W3Se5S, 2D slab, +2% biaxial strain in its plane / DFT (PBEsol) (remark: doubtful) / electron affinity χ: 3.7 eV
GaSe, 2D slab / rSCAN / electron affinity χ: 3.7 eV
SnO, sheet / WC / electron affinity χ: 3.0 eV
BiSbSe3, sheet, +1% biaxial strain in its plane / DFT (PBE) / electron affinity χ: 5.2 eV
WSeTe, 2D slab, +1% biaxial strain in its plane / MS2 (remark: doubtful) / electron affinity χ: 3.4 eV
In6Se5S, 2D slab / DFT (PBE) (remark: doubtful) / electron affinity χ: 4.5 eV
TaLuS2Se2, 2D slab / RPBE (remark: doubtful) / electron affinity χ: 5.6 eV
PbO, sheet, -1.5% uniaxial strain in its plane, at right angles to a shortest lattice vector / HSE06@PBE / electron affinity χ: 1.9 eV
Sn2TiS4Se2, 2D slab / PW91 (remark: doubtful) / electron affinity χ: 5.9 eV
ordered MoSe0.5Te1.5, 2D slab / DFT (PBE) (remark: doubtful) / electron affinity χ: 4.0 eV
ordered W0.5Mo0.5Se2, 2D slab, -0.75% uniaxial strain in its plane, at right angles to a shortest lattice vector / DFT (PBEsol) / electron affinity χ: 3.7 eV
Bi2MnTe4, 2D slab, +6% biaxial strain in its plane / DFT (PBE) / electron affinity χ: 4.7 eV
GeSb2Te4, sheet, +2% biaxial strain in its plane / DFT (PBE) (remark: doubtful) / electron affinity χ: 4.5 eV
SnSe2, 2D slab / HSE03 / electron affinity χ: 5.2 eV
ordered Hf0.5Ti0.5Se2, 2D slab, on the lattice of HfZrSe4 / DFT (r2SCAN) / electron affinity χ: 5.4 eV
ordered Mo0.25W0.75Se1.5Te0.5, 2D slab / DFT (PBE) (remark: doubtful) / electron affinity χ: 3.4 eV
W3MoS7Te, sheet / DFT (r2SCAN) (remark: doubtful) / electron affinity χ: 3.7 eV
GeSb2STe3, 2D slab, -1.5% uniaxial strain in its plane, at right angles to a shortest lattice vector / DFT (PBEsol) (remark: doubtful) / electron affinity χ: 4.5 eV
Al2PBr, 2D slab / DFT (PBE) / electron affinity χ: 4.5 eV
VBiTe3, 2D slab, on the lattice of BiSbTe3 / r²SCAN+D3(BJ) (remark: doubtful) / electron affinity χ: 4.6 eV
GeSe, sheet, -1.6% uniaxial strain in its plane, at right angles to a shortest lattice vector / LAK (remark: doubtful) / electron affinity χ: 3.7 eV
BiBr3, 2D slab / SCAN / electron affinity χ: 4.4 eV
SnSb2Te4, sheet / DFT (PBE) / electron affinity χ: 4.3 eV
InS, 2D slab / PBEsol+D3(BJ) / electron affinity χ: 4.6 eV
ZnI2, 2D slab / DFT (PBEsol) / electron affinity χ: 3.2 eV
BiSbI6, 2D slab / hybrid DFT (HSE06) / electron affinity χ: 3.7 eV
WTe2, 2D slab / DFT (PBE) / electron affinity χ: 3.7 eV
ScTeCl, 2D slab, +3% biaxial strain in its plane / DFT (r2SCAN) (remark: doubtful) / electron affinity χ: 3.6 eV
Sb2Te3, 2D slab / PBE0@PBE / electron affinity χ: 3.6 eV
PbSe, sheet, +1% biaxial strain in its plane / DFT (LDA) / electron affinity χ: 3.6 eV
ordered Hf0.75Ti0.25Se2, 2D slab / hybrid DFT (HSE06) / electron affinity χ: 5.0 eV
InTe, 2D slab, on the lattice of InSe / DFT (PBEsol) / electron affinity χ: 3.5 eV